First-principles data

We ran r²SCAN on cubic Cu4TiSe4 (P-43m, No. 215) and found that its ρ is 5.80 g/cc, its energy relative to competing phases is 6 meV per atom and its atomization energy per atom is 3.95 eV per atom.